Computed values

orthorhombic BeZrTe (Cmcm, #63), start: r²SCAN; G0W0 from r2SCAN; G0W0 quasiparticle weight at the Fermi level (r2SCAN starting point) 0.69; G0W0 band narrowing at the Fermi level (r2SCAN starting point) 0.00 %; occupied band width W$_{occ}$ (G0W0 starting from r²SCAN) 6.96 eV
hexagonal Cu$_{3}$ScS$_{3}$ (P6$_{3}$/mmc, #194); DFT (r2SCAN); total magnetic moment per atom 0.00 μB/atom
cubic Ni$_{3}$HgN (Pm$\bar{3}$m, #221); DFT (r2SCAN); density ρ 11.44 g cm⁻³; electronic DOS g(E$_{F}$) 0.491 per eV per atom
Pd3Au3Zn2Ga2Al2 (P-3m1), (0001) surface; DFT (r2SCAN); vacuum work function 4.54 eV
wolframite-type ScTaO4 (P2/c), (11-1) surface; DFT (r2SCAN) (remark: on (11−1), next to O and Ta); ΔE‡_diss from H$_{2}$(g) (r²SCAN) 0.49 eV; r2SCAN H$_{2}$* dissociation barrier 0.67 eV; r²SCAN transition state energy for dissociative chemisorption of H$_{2}$ 0.49 eV; DFT-r2SCAN energy of side-by-side H$_{2}$ dissociation products 0.34 eV
tetragonal PaTa$_{2}$ (I4/mmm, #139); DFT (r2SCAN); density ρ 16.34 g cm⁻³; energy above the convex hull of competing phases 78 meV per atom; atomisation energy per atom 7.36 eV per atom; electronic DOS g(E$_{F}$) 1.36 per eV per atom
orthorhombic Na$_{2}$AuAs (Cmcm, #63); DFT (r2SCAN); total magnetic moment per atom 0.00 μB/atom
tetragonal CdBeS$_{2}$ (I$\bar{4}$2d, #122), P$_{\mathrm{S}}$; r2SCAN+rVV10, against HSE06's band edges; acceptor ionization energy ΔE$_{A}$ from the valence band edge 1.32 eV; deepest defect transition level, from the nearer of the VBM and CBM 1.32 eV; acceptor-related emission peak energy 1.87 eV; classical energy barrier to non-radiative capture at the defect 2.35 eV
monoclinic Sc$_{5}$Te$_{7}$ (P2$_{1}$/m, #11); r2SCAN+rVV10; density ρ 5.34 g cm⁻³; energy above the convex hull of competing phases 41 meV per atom; atomisation energy per atom 4.63 eV per atom; electronic DOS g(E$_{F}$) 0.26 per eV per atom
cubic La$_{4}$SiTe$_{3}$ (Pm$\bar{3}$m, #221); r2SCAN+rVV10; cell volume per atom 32.9 A^3/atom
niobium trisulfide-I (P$\bar{1}$, #2); r2SCAN+D4; shear modulus μ 26 GPa; Young's modulus 65 GPa
orthorhombic V$_{2}$Tc (Cmmm, #65); DFT (r2SCAN); cell volume per atom 13.4 A^3/atom
hexagonal PrMgPt (P$\bar{6}$2m, #189); DFT (r2SCAN); E$_{f}$ -0.93 eV per atom
monoclinic Ba$_{4}$TiBi$_{4}$ (C2/c, #15); hybrid DFT (HSE06); calculated E$_{g}$^dir 1.16 eV; calculated electronic band gap E$_{g}$ with SOC included 0.79 eV
orthorhombic NaZrTi$_{4}$NbSi$_{10}$As$_{2}$ (Pmm2, #25); DFT (r2SCAN); cell volume per atom 16.2 A^3/atom
triclinic Ca$_{15}$Ti$_{15}$Tc$_{2}$O$_{48}$ (P1, #1); DFT (r2SCAN); calculated band gap 0.78 eV